Simulation summary

Calculations on W substituting for Al in zirconium trialuminide in I4/mmm, no. 139 (D0_23-ordered, aluminum site at Wyckoff 4e) with r2SCAN (remark: not checked against measurements) yield an E_f − E_f,min for W sites, Al-rich limit bounded by zero native defect formation energy of 2.58 eV, an E_f − E_f,min for W sites, Zr-rich limit bounded by zero native defect formation energy of 0.00 eV and a formation energy relative to the most stable W site, at the midpoint of the chemical potential range of 0.71 eV. With r2SCAN, we obtain for W substituting for Zr in zirconium disilicide in Cmcm, no. 63 (remark: not checked against measurements) an E_f − E_f,min for W sites, Zr-rich limit bounded by zero native defect formation energy of 0.89 eV, an E_f − E_f,min for W sites, Si-rich limit bounded by zero native defect formation energy of 0.00 eV and a formation energy relative to the most stable W site, at the midpoint of the chemical potential range of 0.00 eV. Calculations on W substituting for Si in dinickel silicide in Pnma, no. 62 with RPBE (remark: not checked against measurements) yield an E_f − E_f,min for W sites, Ni-rich limit bounded by zero native defect formation energy of 0.00 eV, an E_f − E_f,min for W sites, Si-rich limit bounded by zero native defect formation energy of 2.90 eV and a formation energy relative to the most stable W site, at the midpoint of the chemical potential range of 1.37 eV. Calculations on W substituting for Si in ruthenium monosilicide in Pm-3m, no. 221 with RPBE (remark: not checked against measurements) yield an E_f − E_f,min for W sites, Ru-rich limit bounded by zero native defect formation energy of 1.27 eV, an E_f − E_f,min for W sites, Si-rich limit bounded by zero native defect formation energy of 3.76 eV and a formation energy relative to the most stable W site, at the midpoint of the chemical potential range of 2.51 eV. With r2SCAN, we obtain for W substituting for Mo in trimolybdenum silicide in Pm-3n, no. 223 (remark: not checked against measurements) an E_f − E_f,min for W sites, Mo-rich limit bounded by zero native defect formation energy of 0.38 eV, an E_f − E_f,min for W sites, Si-rich limit bounded by zero native defect formation energy of 0.00 eV and a formation energy relative to the most stable W site, at the midpoint of the chemical potential range of 0.00 eV. With PBEsol, we obtain for W on Al's site in CuAl in C2/m (the 2d Al site, cell with β = 125°) (remark: not checked against measurements) an E_f − E_f,min for W sites, Cu-rich limit bounded by zero native defect formation energy of 1.06 eV, an E_f − E_f,min for W sites, Al-rich limit bounded by zero native defect formation energy of 1.99 eV and a formation energy relative to the most stable W site, at the midpoint of the chemical potential range of 1.52 eV. Calculations on W substituting for Al in copper dialuminide in I4/mcm, no. 140 with r2SCAN (remark: not checked against measurements) yield an E_f − E_f,min for W sites, Cu-rich limit bounded by zero native defect formation energy of 0.00 eV, an E_f − E_f,min for W sites, Al-rich limit bounded by zero native defect formation energy of 0.22 eV and a formation energy relative to the most stable W site, at the midpoint of the chemical potential range of 0.00 eV. Calculations on W substituting for Ti in titanium disilicide in Cmcm, no. 63 with r2SCAN (remark: not checked against measurements) yield an E_f − E_f,min for W sites, Ti-rich limit bounded by zero native defect formation energy of 0.24 eV, an E_f − E_f,min for W sites, Si-rich limit bounded by zero native defect formation energy of 0.00 eV and a formation energy relative to the most stable W site, at the midpoint of the chemical potential range of 0.00 eV. With r2SCAN, we obtain for W substituting for Si in cobalt monosilicide in P213, no. 198 (remark: not checked against measurements) an E_f − E_f,min for W sites, Co-rich limit bounded by zero native defect formation energy of 0.00 eV, an E_f − E_f,min for W sites, Si-rich limit bounded by zero native defect formation energy of 1.39 eV and a formation energy relative to the most stable W site, at the midpoint of the chemical potential range of 0.00 eV. With r2SCAN, we obtain for W substituting for Si in platinum silicide in Pnma, no. 62 (remark: not checked against measurements; the crystal distorts easily, so it may depend on the cell) an E_f − E_f,min for W sites, Pt-rich limit bounded by zero native defect formation energy of 2.98 eV, an E_f − E_f,min for W sites, Si-rich limit bounded by zero native defect formation energy of 4.10 eV and a formation energy relative to the most stable W site, at the midpoint of the chemical potential range of 3.54 eV. Calculations on W substituting for Mo in Al1 Mo3 in Pm-3n, no. 223 with PBEsol (remark: not checked against measurements) yield an E_f − E_f,min for W sites, Mo-rich limit bounded by zero native defect formation energy of 0.32 eV, an E_f − E_f,min for W sites, Al-rich limit bounded by zero native defect formation energy of 0.00 eV and a formation energy relative to the most stable W site, at the midpoint of the chemical potential range of 0.00 eV.